First-principles data

crystal & space group & theory & remark & result \\
\hline
Cu$_{5}$Au$_{6}$In intermetallic & P2/m, No. 10 & r2SCAN meta-GGA & - & electronic DOS at the Fermi energy 0.29 per eV per atom \\
YMgAu$_{2}$Ga$_{2}$ intermetallic & P$\bar{3}$m1, No. 164 & r2SCAN meta-GGA & metallic, and in good metals electrons carry most of the heat & K/G 2.47; longitudinal acoustic velocity 3.94 km/s; shear wave velocity 2.02 km/s; Debye sound velocity v$_{D}$ 2.26 km/s; Debye temperature T$_{D}$ 252 K; κ$_{L}$,min 0.62 W/mK \\
NaCrV$_{2}$O$_{7}$ (sodium chromium vanadium oxide) & C2, No. 5 & r2SCAN+U & - & valence-band hole effective mass at an angle of 3° to c 2.5 m_0; hole effective mass at 3° from the a* axis 20 m_0; b-axis hole effective mass 29 m_0 \\
Y$_{8}$GaAl$_{2}$ intermetallic & C2/m, No. 12 & r2SCAN meta-GGA & - & Drude plasma energy ħΩ_p 1.53 eV; root-mean-square Fermi velocity 1.78 ×10⁵ m/s; ρ$_{0λ}$ product 41.2 ×10⁻¹⁶ Ω m²; min. plasma freq. 1.45 eV; plasma frequency along the direction where it is highest 1.66 eV; best-axis ρλ 35.8 ×10⁻¹⁶ Ω m² \\
C$_{20}$H$_{12}$N$_{2}$O$_{8}$ & P$\bar{1}$, No. 2 & r2SCAN with spin–orbit coupling & - & spin-orbit-induced spin splitting in the valence band 0.00 meV; spin-splitting coefficient α$_{VB}$ 0.00 eV Å; spin splitting of the conduction band 0.00 meV; conduction-band spin-splitting coefficient α 0.00 eV Å \\
K$_{2}$NaVOF$_{5}$ & I4mm, No. 107 & HSE06 hybrid DFT & - & maximum absolute site-projected moment within V spheres 0.74 Bohr magnetons \\
CoBiAs (cobalt bismuth arsenide) & P2$_{1}$/c, No. 14 & r2SCAN meta-GGA & - & main component V$_{zz}$ of the EFG tensor at Co -2.71 ×10²¹ V/m²; (V$_{xx}$ − V$_{yy}$)/V$_{zz}$ at the Co site 0.50; absolute value of the nuclear quadrupole coupling constant of cobalt 27.5 MHz; maximum cobalt nuclear quadrupole resonance (NQR) frequency 5.74 MHz; main component V$_{zz}$ of the EFG tensor at Bi -26.6 ×10²¹ V/m²; (V$_{xx}$ − V$_{yy}$)/V$_{zz}$ at the Bi site 0.63 \\
In3MoO7 & P21 & r2SCAN+U & - & K/G 2.25; longitudinal acoustic velocity 6.09 km/s; shear wave velocity 3.22 km/s; Debye sound velocity v$_{D}$ 3.60 km/s; Debye temperature T$_{D}$ 466 K; κ$_{L}$,min 1.3 W/mK \\